Calculations on the (101) facet of Pd5Ag (P4/mmm, tetragonal) (10.7 Å thick film) with HISS (remark: doubtful: it includes the strain energy of another functional's geometry) yield a surface energy per unit area of 1.35 J/m^2.
Calculations on the (001) surface of CsRb4Br5 (I4/mmm) (17.3 Å film) with r2SCAN+D3(BJ) yield a surface energy per unit area of 0.17 J/m^2.
Calculations on the (11-20) surface of V2AlN (R-3m) (8.6 Å film) with HSE06 (remark: doubtful: it includes the strain energy of another functional's geometry) yield a surface energy per unit area of 2.21 J/m^2.
With r2SCAN, we obtain for the (100) surface of CdZn2STe2 (I-4m2) (8.4 Å film) a surface energy per unit area of 0.27 J/m^2.
Calculations on the (110) facet of Ti2W (I4/mmm, tetragonal) (11.3 Å thick film) with optB88-vdW (remark: doubtful: it includes the strain energy of another functional's geometry) yield a surface energy per unit area of 2.23 J/m^2.
Calculations on the (100) surface of Pt3Ni (I4/mmm) (5.7 Å film) with r2SCAN (remark: doubtful: it includes the strain energy of another functional's geometry) yield a surface energy per unit area of 2.07 J/m^2.
Calculations on the (001) facet of IrRh2 (I4_1/amd, tetragonal) (22.8 Å thick film) with PET-MAD-S 1.6 (machine-learned potential) yield a surface energy per unit area of 2.95 J/m^2.
With PBEsol, we obtain for the (100) facet of SrZn2InGa (I4mm, tetragonal) (4.4 Å thick film) a surface energy per unit area of 0.88 J/m^2.
With r2SCAN+D3(BJ), we obtain for the (110) surface of LiScPdSn (F-43m) (11.4 Å film) a surface energy per unit area of 1.51 J/m^2.
Calculations on the (11-20) facet of K3Na3Bi2 (P3m1, trigonal) (8.4 Å thick film) with HSE06 yield a surface energy per unit area of 0.29 J/m^2.
With PBEsol, we obtain for the (100) facet of IrB2 (Pmmn, orthorhombic) (6.3 Å thick film) a surface energy per unit area of 2.11 J/m^2.
With r2SCAN+SOC, we obtain for the (100) surface of Ti3SnC (P4/mbm) (8.9 Å film) a surface energy per unit area of 2.07 J/m^2.
Calculations on the (010) facet of In6Ga2Bi (C2/m, monoclinic) (7.0 Å thick film) with HSE06 (remark: doubtful: it includes the strain energy of another functional's geometry) yield a surface energy per unit area of 0.33 J/m^2.
Calculations on the (001) facet of TlCl (Fm-3m, cubic) (19.0 Å thick film) with HSE06 yield a surface energy per unit area of 0.05 J/m^2.
Calculations on the (11-20) facet of EuAl2Ge2 (P-3m1, trigonal) (8.4 Å thick film) with PET-OMat-S (machine-learned potential) yield a surface energy per unit area of 0.78 J/m^2.
With HSE06, we obtain for the (110) surface of α-PbO2-type SnO2 (Pbcn) (7.3 Å film) a surface energy per unit area of 1.31 J/m^2.
Calculations on the (110) facet of Ir4CuAl5 (P4/mmm, tetragonal) (8.4 Å thick film) with PET-MAD-S 1.6 (machine-learned potential) yield a surface energy per unit area of 2.00 J/m^2.
With r2SCAN, we obtain for the (001) facet of CeRuSn (C2/m, monoclinic) (14.4 Å thick film) a surface energy per unit area of 1.22 J/m^2.
With r2SCAN, we obtain for the (110) facet of Pt4Ni5 (C2/m, monoclinic) (13.3 Å thick film) a surface energy per unit area of 2.28 J/m^2.
Calculations on the (11-20) facet of RbScS2 (R-3m, rhombohedral) (9.5 Å thick film) with PET-OMat-S (machine-learned potential) yield a surface energy per unit area of 0.45 J/m^2.
Calculations on the (100) facet of zircon GdVO4 (3.6 Å thick film) with r2SCAN yield a surface energy per unit area of 0.69 J/m^2.
With HSE06, we obtain for the (110) facet of CoNiSi (Pnma, orthorhombic) (5.9 Å thick film) (remark: doubtful: it includes the strain energy of another functional's geometry) a surface energy per unit area of 1.08 J/m^2.
With MACE-MPA-0 (machine-learned potential), we obtain for the (11-20) facet of Sc4ZnC2Bi (P-6m2, hexagonal) (6.7 Å thick film) a surface energy per unit area of 1.16 J/m^2.
With r2SCAN+D3(BJ)-ATM, we obtain for the (010) surface of MgZnTe2 (Pna21) (4.4 Å film) a surface energy per unit area of 0.36 J/m^2.